{"formula": "Ir(111), with a quarter layer of O in fcc hollows (2×2)", "case": "C atom (bonded to 3 C and Ir) of intact adsorbed (1,3-cyclohexadiene)(methylcyclopentadienyl)iridium, coverage 0.98 per nm²", "xc": "r2SCAN+rVV10", "shortest bond length C-C [Å]": 1.41, "longest bond length C-C [Å]": 1.49, "bond length C-Ir [Å]": 2.31, "height above the adsorbate-free surface's top heavy atom [Å]": 3.0}
{"formula": "pristine NiAl(110)", "case": "C atom (in a molecule with no bond to the surface; bonded to 3 C and Ru; one of 2 alike) of intact adsorbed Ru(EtCp)2, coverage 1.08 per nm²", "xc": "r2SCAN+rVV10", "shortest bond length C-C [Å]": 1.43, "longest bond length C-C [Å]": 1.50, "bond length C-Ru [Å]": 2.19, "height above the adsorbate-free surface's top heavy atom [Å]": 4.6}
{"formula": "pristine RuAl(110)", "case": "C atom (in C8H12Pt; bonded to 3 C) of reacted Pt(MeCp)Me3 (split into C8H12Pt (on Al and Ru), CH3 (on Al and Ru) and H (on Ru)), coverage 1.00 per nm²", "xc": "r2SCAN+rVV10", "remark": "other products may be lower", "shortest bond length C-C [Å]": 1.37, "longest bond length C-C [Å]": 1.48, "height above the adsorbate-free surface's top heavy atom [Å]": 2.8}
{"formula": "hydroxylated (-111) surface of monoclinic ZrO2 with 4.5 bridging OH groups per nm²", "case": "C atom (bonded to 2 C and O) of intact adsorbed acetylacetone (enol), coverage 0.75 per nm²", "xc": "r2SCAN+rVV10", "remark": "at best metastable, as a reacted form is lower; a bond of the surface opens", "shortest bond length C-C [Å]": 1.35, "longest bond length C-C [Å]": 1.49, "bond length C-O [Å]": 1.36, "height above the adsorbate-free surface's top heavy atom [Å]": 1.7}